Simulation summary

| Formula | Symmetry | Case | Functional | Remark | Result |
|---|---|---|---|---|---|
| Ca2Ni3As | R-3m | - | HSE06 | - | density of electronic states g(E) within roughly 0.2 eV on either side of the Fermi level 0.468 states/eV per atom |
| NiPd₂ | #139 | +2% strain applied along the [001] axis | BLYP | - | density of electronic states g(E) within roughly 0.2 eV on either side of the Fermi level 1.452 states/eV per atom; average vF 2.885 10⁵ m/s; spin polarization near the Fermi level -69.24 %; maximum site-projected spin moment 0.823 μ_B |
| Ga2NAs | P3m1 | +1% biaxial strain in the (0001) plane | HISS | - | density of electronic states g(E) within roughly 0.2 eV on either side of the Fermi level 0.064 states/eV per atom; total energy per atom referenced to zero strain 2.404 meV per atom; direction-averaged in-plane stress σip (positive for tension) 2.336 GPa |
| GaMg₄Pt₂Si | #187 | - | vdW-DF-cx | - | density of electronic states g(E) within roughly 0.2 eV on either side of the Fermi level 0.158 states/eV per atom |
| Cu₄RhZn | #216 | - | MS-B86bl | - | density of electronic states g(E) within roughly 0.2 eV on either side of the Fermi level 0.454 states/eV per atom |
| GaNb₅ | #10 | - | optPBE-vdW | - | density of electronic states g(E) within roughly 0.2 eV on either side of the Fermi level 0.896 states/eV per atom |
| SnVZr | #129 | - | SCAN | - | density of electronic states g(E) within roughly 0.2 eV on either side of the Fermi level 0.500 states/eV per atom |
| IrRu | #51 | - | r2SCAN | - | density of electronic states g(E) within roughly 0.2 eV on either side of the Fermi level 0.878 states/eV per atom; average vF 5.257 10⁵ m/s; directionally averaged bare plasma frequency 8.309 eV; ⟨ρλ⟩ (orientational average) 4.899 10⁻¹⁶ Ω m² |
| Cu₂OSe | #122 | - | r2SCAN | - | density of electronic states g(E) within roughly 0.2 eV on either side of the Fermi level 0.888 states/eV per atom |
| CrMo3Ru2 | R-3m | - | vdW-DF2 | doubtful | density of electronic states g(E) within roughly 0.2 eV on either side of the Fermi level 0.801 states/eV per atom |
| dhcp palladium | - | - | optB88-vdW | doubtful | density of electronic states g(E) within roughly 0.2 eV on either side of the Fermi level 2.280 states/eV per atom |
| Al₂CuPt₃ | #156 | ε_biax = +2.4% in the (0001) plane | LDA (VWN) | - | density of electronic states g(E) within roughly 0.2 eV on either side of the Fermi level 0.499 states/eV per atom |
| AlB2-type scandium diboride | - | ε_biax = +1.6% in the (0001) plane | PBEsol | - | density of electronic states g(E) within roughly 0.2 eV on either side of the Fermi level 0.304 states/eV per atom; average vF 6.045 10⁵ m/s; total energy per atom referenced to zero strain 8.076 meV per atom; direction-averaged in-plane stress σip (positive for tension) 8.144 GPa |
| Sc4HfAg | P4/mmm | - | PBEsol | - | density of electronic states g(E) within roughly 0.2 eV on either side of the Fermi level 1.545 states/eV per atom; Hill-averaged shear modulus GH 33.28 GPa; Young's modulus E in the Hill approximation 86.11 GPa; stiffness matrix element C11 113.6 GPa; stiffness matrix element C12 32.47 GPa; stiffness matrix element C13 58.49 GPa |
| AuNiSb | #216 | - | LDA | - | density of electronic states g(E) within roughly 0.2 eV on either side of the Fermi level 0.508 states/eV per atom; average vF 7.723 10⁵ m/s |
| Ga₂Y | #63 | using the ScGa₂ cell parameters | PBEsol | - | density of electronic states g(E) within roughly 0.2 eV on either side of the Fermi level 0.475 states/eV per atom |